Calculated properties

harmonic transition-state theory on optB88-vdW//rev-vdW-DF2 predicts that the reaction Co(acac)3* → Co(CH3C(O)CHC(CH2)O)(acac)2* + H* on Co/Si-terminated CoSi(100) precovered with 20.5 Co per nm² (1.56 nm² cell, acac: acetylacetonate) (remark: the same calculation in rev-vdW-DF2 missed its lab check on clean surfaces' barriers; may be too fast, as any rise to the separated fragments isn't counted) has a 200 °C forward rate constant, log10(k/s⁻¹) of 12.4, a 300 °C forward rate constant, log10(k/s⁻¹) of 12.6, a 400 °C forward rate constant, log10(k/s⁻¹) of 12.6 and a log₁₀ of the surface reaction probability per collision from the gas phase at 300 °C of 0.0. ωB97M-V//r2SCAN+rVV10 predicts that the reaction Ga(CH3)3(g) + H* → Ga(CH3)2* + CH4(g) (exchange with a surface group; the two bonds swap partners) at a surface Ge atom on H-covered Ge(110) (1.36 nm² cell) (remark: not checked against measurements) has an activation energy from the adsorbed state of 1.37 eV, an apparent activation energy (TS relative to the separated reactants) of 0.92 eV, a reverse barrier from the adsorbed products of 2.11 eV and an overall energy barrier including desorption (largest rise from any state to a later one) of 1.37 eV. harmonic transition-state theory on RPBE//rev-vdW-DF2 gives acetylacetonate loss Ir(acac)(CO)2* → Ir(CO)2* + acac* over Ir(111) carrying a preadsorbed O layer of 7.4 per nm² (1.61 nm² cell, acac: acetylacetonate) (remark: the barrier may be far too high, as the path may not begin at the reactant's lowest pose; DFT didn't follow the whole path; may be too fast, as any rise to the separated fragments isn't counted; the reactant is unbound in this method, so this means little) a 200 °C forward rate constant, log10(k/s⁻¹) of -6.8, a 300 °C forward rate constant, log10(k/s⁻¹) of -3.3 and a 400 °C forward rate constant, log10(k/s⁻¹) of -0.8. harmonic transition-state theory on optB88-vdW//rev-vdW-DF2 predicts that the reaction Co(iPr-amd)2* + H* → Co(iPr-amd)* + HiPr-amd* on Co(0001) (HiPr-amd: N,N'-diisopropylacetamidine, iPr-amd: N,N'-diisopropylacetamidinate) (remark: the same calculation in rev-vdW-DF2 missed its lab check on barriers; a lower minimum lies just before the saddle; DFT didn't follow the whole path) has a log10 of the forward rate coefficient in s⁻¹ per surface site at 200 °C, for unit coverages of the reactants of 4.2, a log10 of the forward rate coefficient in s⁻¹ per surface site at 300 °C, for unit coverages of the reactants of 6.0 and a log10 of the forward rate coefficient in s⁻¹ per surface site at 400 °C, for unit coverages of the reactants of 7.2. DD-RSH-CAM predicts that an Ag_Ge center in ordered GeSe0.75S0.25 [P-1] (ordered alloy, host site 2i (neighbors: 1 × S, 2 × Se, ⟨d⟩ = 2.53 Å)) (remark: a further charge may be stable; this method missed its lab check) has a q_max (stable charge states) of 0.00 e and a lowest stable net charge of -1 e. HSE06//r2SCAN+rVV10 gives the removal of one surface atom as LaF3(g) on rearranged fluorinated hex-La2O3(0001) carrying F and 3.3 adsorbed HF per nm² (lateral cell area of 1.20 nm²) (remark: not checked against measurements; a rebuilt layer, which a real surface needn't reach; an upper bound) a minimum removal energy over the sites sampled, any ligands coming from the surface of 4.09 eV. harmonic transition-state theory on optB88-vdW//rev-vdW-DF2 gives the cleavage of one I atom from adsorbed SiI3N(CH3)2 to form SiI2N(CH3)2* and I* on the Sc/Si termination of ScSi(010) (axes chosen so that c < a < b) (remark: the same calculation in rev-vdW-DF2 missed its lab check on barriers; it probably has a faster way to split; no saddle, as the path falls straight to the products; a reactant or product has no intact minimum) a common logarithm of the rate constant of the back reaction in s⁻¹ per site, at 300 °C and unit coverages of -18.4. LAK on r2SCAN geometries predicts that an O atom (of a hydroxyl; neighbours In at 2.16 Å (which has 6 O), In at 2.30 Å (5 O), In at 2.37 Å (6 O); H at 0.979 Å; 0.98 Å from the defect) at interstitial H (charge +1; as a hydroxyl; nearest metals In at 2.5 Å, In at 2.5 Å, In at 2.6 Å, In at 3.1 Å and Ga at 3.3 Å) in a-InGaZnO (In:Ga:Zn = 3:2:1) (remark: such values missed their lab check; a learned potential made the glass) has a ¹⁷O NMR quadrupolar coupling parameter C_Q of -5.49 MHz and a ηQ of 0.28. HSE06 ΔSCF on r2SCAN+rVV10 geometries predicts that an N atom (in C7H12HfNO; bonded to 2 C and Hf, and to Hf of the surface) of the adsorbed product of the step O-Hf(C5H5)(NMe2)2* + H2O → O-Hf(C5H5)(NMe2)(OH)* + HNMe2 (earlier: HfCp(NMe2)3 binds at O-H and loses NMe2 as HNMe2) on OH-terminated m-HfO2(001) (7.6 bridging OH nm⁻²) (surface concentration Γ = 0.95 nm⁻²) (remark: its lab check passed, but had no case like this; the product may have lower forms) has a N 1s BE (vs. E_vac of the adsorbate-free surface, one-point calibration to experiment) of 402.96 eV. HSE06 on r2SCAN geometries gives a Ga atom (bonded to 4 O; 3.63 Å from the defect) at an O vacancy (charge +2; the missing O was bonded to 2 In, 1 Ga and 1 Zn; nearest metals Ga at 2.1 Å, In at 2.3 Å, Zn at 2.6 Å, In at 3.1 Å and Zn at 3.3 Å) in amorphous In-Ga-Zn oxide (In:Ga:Zn = 1:2:1) (remark: such values missed their lab check; a learned potential made the glass) a gallium-71 quadrupolar coupling C_Q of -17.2 MHz. HSE06 hybrid DFT predicts that a Cd_Zr center in monoclinic zirconium oxide [P21/c] (charge -1, spin 1/2, about C1 symmetry, nucleus: Cd with 7 O at 2.16 to 2.48 Å, part of the defect, 2.48 Å from the atom with the most spin) (remark: this charge is never the stable one; the isotropic part lacks core polarization) has a ¹¹¹Cd isotropic hyperfine coupling constant of 132 MHz and an axial hyperfine parameter b of ¹¹¹Cd (defined by A∥ = a + 2b) of -10.9 MHz. r2SCAN+rVV10 predicts that a shorted capacitor of wurtzite ZnO (0001) between Hf(0001) electrodes (8 cation planes thick, hcp Hf strained to fit the film, single domain, at the interface that the polarization points away from) (remark: not checked against measurements; an interface reacted) has a d_int (last cation plane of the film to first plane of the electrode) of 4.07 Å, an intralayer buckling of the electrode's 1st layer of 0.00 Å, a net charge of the nearer electrode half by Bader partitioning, normalised to interface area of 14.53 e/nm², an average Bader charge of the film's outermost O atoms of -1.32 e and a largest outward offset of the film's O from its terminal cation layer of 3.21 Å. r2SCAN molecular dynamics gives the recoil ejection of N from the surface of clean Cu(111) surface after addition of 18.2 N/nm² (6.513 eV primary knock-on atom N in the topmost position, 4 N–Cu bonds to the slab, directed along the normal toward vacuum, 0.66 nm² cell, 0 K, one simulation) a magnetization integrated over the atomic spheres of the N at 76.19 fs of 1.91 μ_B. r2SCAN+rVV10 gives a Ga_Bi center in BiSbTe3 [P2/m] (ordered alloy) (remark: a lower state may be missing) a number of unpaired electrons per defect of charge -1 of 1, a number of unpaired electrons per defect of charge -2 of 0.0 and a local magnetic moment on the Ga atom in charge state -1, within its PAW sphere of 0.18 μ_B. optB88-vdW//rev-vdW-DF2 predicts that the reaction Al(CH3CH(CH2)CH3)3* → Al(CH3CH(CH2)CH3)2* + CH3CH(CH2)CH3* on Al/Ni-terminated NiAl(110) precovered with 1.2 iPr-dad per nm² (1.64 nm² cell, iPr-dad: 1,4-diisopropyl-1,4-diazabutadiene) (remark: the same calculation in rev-vdW-DF2 missed its lab check on clean surfaces' barriers) has a transition-state energy relative to the adsorbed reactant of 0.33 eV. LAK on r2SCAN geometries gives an O vacancy holding one H (charge 0; as H on metal; the missing O was bonded to 2 In and 2 Ga; nearest metals Ga at 1.9 Å, Ga at 2.1 Å, In at 2.2 Å, In at 2.6 Å and Ga at 3.4 Å) in amorphous In-Ga oxide (In:Ga = 2:1) (remark: not checked against measurements; a learned potential made the glass; the structure isn't a minimum in HSE06; it may ionize in a larger cell; this form is never the stable one in HSE06) a root-mean-square width of the entire electron spin resonance spectrum arising from indium, gallium and hydrogen hyperfine interactions of 505.4 mT, an overall ESR hyperfine broadening from In, Ga and H nuclei (standard deviation σ, single dominant nucleus excluded) of 29.9 mT and a spin participation ratio (as a fraction of a cell of about 180 atoms) of 0.037. HSE06 on r2SCAN geometries gives α-phase Ga2O3 (space group R-3c) with 3.12% of the Ga atoms replaced by Hf (1.3×10²¹ cm⁻³) (periodically repeated neutral dopants, lattice constants fixed at the undoped r2SCAN values, no SOC) (remark: not checked against measurements) a shift of the valence band maximum on doping, referenced to the host atomic cores of -0.065 eV, a Bloch spectral weight of the VB edge of 96 %, a hafnium character of the valence band edge of 0.1 %, a dopant-induced CB edge shift (host-core reference) of -0.076 eV, a spectral weight retained by the conduction band edge of 98 % and a Hf contribution to the conduction band minimum of 0.6 %. r2SCAN+rVV10 gives the reaction Cl* + H* → HCl(g) (recombinative desorption) at two neighbouring rebonded atoms at a step's foot (Si-Cl and Si-H) on Si(001)-(2×1) with SB steps having rebonded edges and H passivation away from the reaction site (4.73 nm² slab cell) a ZPE contribution to the reaction energy, taken to the separated products of -0.08 eV. r2SCAN+rVV10 predicts that rock salt AlN with As on 2.08% of the anion sites (no applied stress or strain, modeled with an Al48N47As cell) (remark: the same calculation in HSE06 missed its lab check) has a computed bandgap energy (counting any defect levels) of 4.52 eV. HISS predicts that Cl_C–C_i in 4H-silicon carbide (C(h) site, total magnetization 0 μ_B (q = +1) and 1 μ_B (q = 0), metastable structure at q = +1) (remark: it has rearranged away from the named sites; this method missed its lab check) has a (+/0) charge transition level above the VBM of 2.71 eV and a (+/0) charge transition level below the CBM of 0.97 eV. DD-PBE0 on r2SCAN geometries predicts that Pt_i in amorphous HfO2 (in charge state +1, EF = (E_VBM + E_CBM)/2, averaged over the most favourable site per cell) (remark: not checked against measurements; a learned potential made the glass; the glass settled further in some cells) has an incorporation energy relative to an isolated Pt atom of -2.27 eV. optB86b-vdW on r2SCAN geometries predicts that vacancy-mediated La diffusion in MoP (molybdenum phosphide) [P-6m2] (on the Mo sublattice, in a pair with one Mo vacancy) (remark: the same calculation in r2SCAN missed its lab check; a structure wasn't relaxed in its final electronic state; a saddle isn't fully relaxed; an upper bound) has an activation energy of diffusion at a fixed vacancy concentration of 3.48 eV. RPBE on r2SCAN geometries gives Ge_Ti substitutional defect in amorphous Ru50Ti50 (averaged over the different sites) (remark: not checked against measurements; a learned potential made the glass; only 1 site gave a value) a substitutional energy with respect to bulk germanium and bulk titanium of 0.09 eV. r2SCAN+rVV10 gives the reaction Ge-S + H2 → Ge-H + H-S of one molecule with one Ge-S bond in a-GeS2 (for one 2.33 Å Ge–S bond chosen for its low-energy transition state, attacked Ge coordinated by 4 S, leaving S by 3 Ge, Ge–S–Ge angles 76° and 81° to that bond) (remark: a learned potential made the glass; a higher saddle may lie on the way) a computed electronic gap of the cell at k = 0 in the transition state (TS) of 1.97 eV.